First-principles data

A surface O atom (bonded to H and 2 Al, and to In of the adsorbate; donating 2 H bonds to O; level with the adsorbate-free surface's top heavy atom; one of 2 alike) beside intact adsorbed InCl3 on hydroxylated α-Al₂O₃(0001) surface with 15.3 bridging OH groups per nm² (coverage 0.73 per nm²) was studied in HSE06 ΔSCF on r2SCAN+rVV10 geometries (remark: its lab check passed, but had no case like this), where its O 1s core ionization energy (relative to the vacuum level of the surface with no adsorbate, calibrated using one experimental peak) equals 535.90 eV and its O 1s binding energy shift relative to the substrate peak equals 1.74 eV.
Within PBEsol ΔSCF on r2SCAN+rVV10 geometries, an O atom (in C2HO3Ru; bonded to C; one of 2 alike) of the adsorbed product of the step O-Ru(C5H5)(CO)2* + H2O → O-Ru(OH)(CO)2* + CpH (earlier: RuCpEt(CO)2 binds at O-H and loses Et as C2H6) on hydroxylated α-cristobalite SiO₂(101) (single silanols, 4.9 OH/nm²) (coverage 0.61 per nm²) (remark: its lab check passed, but had no case like this; the product may have lower forms) is found to have an O 1s core ionization energy (relative to the vacuum level of the surface with no adsorbate, calibrated using one experimental peak) of 539.92 eV and an O 1s binding energy shift relative to the substrate peak of 1.98 eV.
Within r2SCAN ΔSCF on r2SCAN+rVV10 geometries, an O atom (bonded to H and C; donating an H bond to O) of intact adsorbed hexafluoroacetylacetone (enol) on amorphous InGaZnO₄ with 6.9 OH groups/nm² (coverage 0.86 per nm²) (remark: its lab check passed, but had no case like this; one small patch, and a learned potential made the glass; the surface is metastable, as it has a lower form; at best metastable, as a reacted form is lower; a bond of the surface opens) is found to have an O 1s core ionization energy (relative to the vacuum level of the surface with no adsorbate, calibrated using one experimental peak) of 537.87 eV, an O 1s binding energy shift relative to the substrate peak of 3.32 eV, an initial-state component of the O 1s binding energy shift with respect to the substrate line of 1.48 eV and an O 1s XPS shift due to final-state effects, measured from the substrate's own peak of 1.84 eV.
Within HSE06 ΔSCF on r2SCAN+rVV10 geometries, a surface O atom (bonded to 3 Hf, and to Hf of the adsorbate; 0.4 Å below the adsorbate-free surface's top heavy atom) beside intact adsorbed HfCl4 on bare, unpassivated (-111) surface of the monoclinic polymorph of HfO₂ (coverage 0.76 per nm²) (remark: its lab check passed, but had no case like this; partly dissociated, with a bond stretched by over 18%) is found to have an O 1s core ionization energy (relative to the vacuum level of the surface with no adsorbate, calibrated using one experimental peak) of 535.71 eV and an O 1s binding energy shift relative to the substrate peak of 0.22 eV.
Within HSE06 ΔSCF on r2SCAN+rVV10 geometries, an O atom (in CH3O3S; bonded to S, and to Zr of the surface; one of 2 alike) of reacted MeSO3H (split into CH3O3S (on Zr) and H (on O)) on OH-terminated m-ZrO₂(-111) (4.5 bridging OH nm⁻²) (coverage 0.75 per nm²) (remark: its lab check passed, but had no case like this; other products may be lower) is found to have an O 1s core ionization energy (relative to the vacuum level of the surface with no adsorbate, calibrated using one experimental peak) of 537.15 eV and an O 1s binding energy shift relative to the substrate peak of 2.52 eV.